DFT results

r2SCAN meta-GGA predicts that NaAg₄F₅ in No. 87 has a mass per unit volume of 6.66 g/cm^3, an energy above the convex hull of competing phases of 7 meV/atom and a cohesive energy of 3.21 eV atom⁻¹.
r2SCAN meta-GGA gives B2 ScMg in Pm-3m a mass per unit volume of 2.47 g/cm^3, an energy above the convex hull of competing phases of -3 meV/atom, a cohesive energy of 2.91 eV atom⁻¹ and a DOS(EF) of 1.01 per eV per atom.
r2SCAN meta-GGA predicts that Pr₂Ga in No. 62 has a mass per unit volume of 6.72 g/cm^3, an energy above the convex hull of competing phases of 18 meV/atom and a DOS(EF) of 0.88 per eV per atom.
r2SCAN meta-GGA gives VPd₁₅Sn₄ in No. 123 a mass per unit volume of 11.20 g/cm^3, an energy above the convex hull of competing phases of 1 meV/atom, a cohesive energy of 4.42 eV atom⁻¹ and a DOS(EF) of 0.21 per eV per atom.
r2SCAN meta-GGA predicts that Ca₁₂Be₁₇O₂₉ in No. 216 has a mass per unit volume of 2.68 g/cm^3, an energy above the convex hull of competing phases of 21 meV/atom and a cohesive energy of 6.02 eV atom⁻¹.
r2SCAN+rVV10 predicts that bcc SF6 in Im-3m has a mass per unit volume of 2.61 g/cm^3, an energy above the convex hull of competing phases of 12 meV/atom and a cohesive energy of 3.15 eV atom⁻¹. Measurements on SF6 (phase not stated) find a density of 2.51 g/cm³ (solid).
r2SCAN meta-GGA predicts that NiAs-type BaO in No. 194 has a mass per unit volume of 6.20 g/cm^3, an energy above the convex hull of competing phases of 15 meV/atom and a cohesive energy of 5.18 eV atom⁻¹. When BaO (Fm-3m) is measured, the cohesive energy is 5.09 eV per atom. When BaO (rock salt, Fm-3m) is measured, the density is 6.001 g/cm³ (296 K, X-ray density).
r2SCAN+rVV10 predicts that K₄Mg₃H₁₀ in No. 139 has a mass per unit volume of 1.71 g/cm^3, an energy above the convex hull of competing phases of 0 meV/atom and a cohesive energy of 2.29 eV atom⁻¹.
r2SCAN meta-GGA predicts that Mn2TiSe4 in Cm has a mass per unit volume of 5.33 g/cm^3, an energy above the convex hull of competing phases of 47 meV/atom, a cohesive energy of 4.08 eV atom⁻¹ and a DOS(EF) of 0.10 per eV per atom.
r2SCAN meta-GGA gives L11 PdAg a mass per unit volume of 11.15 g/cm^3, an energy above the convex hull of competing phases of -8 meV/atom, a cohesive energy of 3.56 eV atom⁻¹ and a DOS(EF) of 0.48 per eV per atom.
r2SCAN meta-GGA gives K₆CdF₈ in No. 225 a mass per unit volume of 2.83 g/cm^3, an energy above the convex hull of competing phases of 3 meV/atom and a cohesive energy of 3.72 eV atom⁻¹.
r2SCAN meta-GGA predicts that CoNiSi₄ in No. 166 has a mass per unit volume of 5.03 g/cm^3, an energy above the convex hull of competing phases of -25 meV/atom, a cohesive energy of 5.10 eV atom⁻¹ and a DOS(EF) of 0.17 per eV per atom.
r2SCAN meta-GGA gives Cu2Sb-type MnAlGe a mass per unit volume of 5.76 g/cm^3, an energy above the convex hull of competing phases of 20 meV/atom, a cohesive energy of 3.76 eV atom⁻¹ and a DOS(EF) of 0.31 per eV per atom. As measured, it has a density of 5.65 g/cm³ (tetragonal).
r2SCAN+U+rVV10 predicts that YMoO3 in Pnma has a mass per unit volume of 6.31 g/cm^3 and an energy above the convex hull of competing phases of -34 meV/atom.
r2SCAN+rVV10 predicts that Ag₂ZnSiTe₄ in No. 82 has a mass per unit volume of 5.78 g/cm^3, an energy above the convex hull of competing phases of 0 meV/atom and a cohesive energy of 3.03 eV atom⁻¹.
r2SCAN+rVV10 predicts that AgTaF₆ in No. 132 has a mass per unit volume of 5.85 g/cm^3, an energy above the convex hull of competing phases of -31 meV/atom and a cohesive energy of 5.08 eV atom⁻¹.
r2SCAN meta-GGA predicts that HgAs2 in P-3m1 has a mass per unit volume of 6.82 g/cm^3 and a cohesive energy of 2.04 eV atom⁻¹.
r2SCAN meta-GGA predicts that MnFeB₃ in No. 63 has a mass per unit volume of 6.04 g/cm^3, an energy above the convex hull of competing phases of 31 meV/atom, a cohesive energy of 5.58 eV atom⁻¹ and a DOS(EF) of 0.25 per eV per atom.
r2SCAN meta-GGA gives Sc₁₂Co₆Te in No. 204 a mass per unit volume of 4.65 g/cm^3, an energy above the convex hull of competing phases of 53 meV/atom, a cohesive energy of 4.44 eV atom⁻¹ and a DOS(EF) of 0.58 per eV per atom.
r2SCAN+rVV10 predicts that BaAg₂SiTe₄ in No. 121 has a mass per unit volume of 5.88 g/cm^3, an energy above the convex hull of competing phases of 16 meV/atom and a cohesive energy of 3.54 eV atom⁻¹.
r2SCAN meta-GGA gives GdZnAlGe2 in P3m1 a mass per unit volume of 6.33 g/cm^3, an energy above the convex hull of competing phases of -31 meV/atom, a cohesive energy of 3.87 eV atom⁻¹ and a DOS(EF) of 0.12 per eV per atom.
r2SCAN meta-GGA gives Ca₂Ti₃O₈ in No. 12 a mass per unit volume of 3.66 g/cm^3, an energy above the convex hull of competing phases of 9 meV/atom and a cohesive energy of 6.56 eV atom⁻¹.
r2SCAN+rVV10 gives ScIn₃S₆ in No. 141 a mass per unit volume of 4.13 g/cm^3, an energy above the convex hull of competing phases of 26 meV/atom and a cohesive energy of 4.17 eV atom⁻¹.
r2SCAN meta-GGA gives Fe₁₄CoSi in No. 65 a mass per unit volume of 7.78 g/cm^3, an energy above the convex hull of competing phases of 14 meV/atom, a cohesive energy of 4.76 eV atom⁻¹ and a DOS(EF) of 0.52 per eV per atom.